DFT results

When tetragonal Mg2 N4 Ti1 V1 [I-4m2, No. 119] (double counting: fixed, bands: r2scan, kelvin: 600) is calculated with r2SCAN+DMFT at 600 K with a fixed double counting, the magnetic-ion contribution to the states at the poorer edge of the DMFT gap (0 if there is no gap or a wide band sets it) is 0.00 %.

We ran r2SCAN on triclinic Cu5 In1 Te4 [P1, No. 1] and found that its ρ is 6.60 g/cc, its ΔE vs. competing phases is 64 meV/atom, its atomisation energy per atom is 3.22 eV per atom and its density of states at the Fermi level is 0.02 per eV per atom.

We ran r2SCAN+DMFT at 600 K with a fixed double counting on cubic Ge1 Mn1 [P2₁3, No. 198] (double counting: fixed, bands: r2scan, kelvin: 600) and found that its magnetic-ion contribution to the states at the poorer edge of the DMFT gap (0 if there is no gap or a wide band sets it) is 0.00 %.

When orthorhombic Fe10 Ge2 Lu1 [Immm, No. 71] is calculated with r2SCAN, the formation energy from the elements is -0.12 eV per atom.

When the (041) surface of orthorhombic Al1 Ti2 V1 [Cmcm, No. 63] is calculated with r2SCAN, the vacuum work function is 3.92 eV.

We ran r2SCAN on tetragonal Ho1 Mn2 Si2 [I4/mmm, No. 139] (remark: 4f moments left out) and found that its largest atom-resolved magnetic moment is 2.35 μB, its saturation magnetization is 0.00 T, its Fermi-level spin polarization magnitude is 0.00 % and its energy advantage of parallel spin alignment over the best alternative arrangement is -30 meV per magnetic atom. In the lab, it shows a saturation moment per atom of 1.33 μB (ThCr2Si2 type, powder, 4.2 K, at 20 kOe, Faraday method).

We ran r2SCAN on HfMoCo4ZnAl [P4/mmm] and found that its bulk modulus K is 180 GPa.

When CoSbF6 [P-3] is calculated with r2SCAN+U+rVV10 (remark: the magnetic order is undecided), the largest atom-resolved magnetic moment is 2.65 μB, the saturation magnetization is 0.00 T and the energy advantage of parallel spin alignment over the best alternative arrangement is -1 meV per magnetic atom.

When monoclinic O1 Pt1 Sn1 [P2₁, No. 4] is calculated with r2SCAN+rVV10, the ρ is 12.12 g/cc, the ΔE vs. competing phases is 90 meV/atom, the atomisation energy per atom is 5.27 eV per atom and the density of states at the Fermi level is 0.15 per eV per atom.

When hexagonal Ba5 O10 Ru2 [P6₃/mmc, No. 194] is calculated with HSE06, the calculated band-gap energy is 2.34 eV.

We ran r2SCAN on the (111) surface of Fe3Al [Pm-3n] and found that its surface energy is 2.15 J/m2.

When KSr2Ni2O6 [C2/c] is calculated with r2SCANh, the calculated min. direct gap is 2.09 eV, the ρ is 5.09 g/cc and the ΔE vs. competing phases is 40 meV/atom.

When HfTiCr3As5 [R3m] is calculated with r2SCAN, the shear modulus is 71 GPa and the E is 175 GPa.

When rhombohedral In₄C₄PH₁₂ClF₁₂ [R3m, No. 160] is calculated with r2SCAN, the average volume per atom is 11.0 Å³ per atom.

When rhombohedral Cu1 F3 [R-3c, No. 167] is calculated with r2SCAN+U+rVV10, the largest atom-resolved magnetic moment is 1.19 μB, the saturation magnetization is 0.00 T and the energy advantage of parallel spin alignment over the best alternative arrangement is -111 meV per magnetic atom.

We ran r2SCAN with independent particles and G0W0's gap, at 589 nm on LiScGeS4 [Pnma] (gap: G0W0, wavelength: 589, thickness: 500) and found that its refractive index at 589 nm (for photon energies below the direct gap) is 2.39 and its Δn at 589 nm (for hν < direct E_g) is 0.200.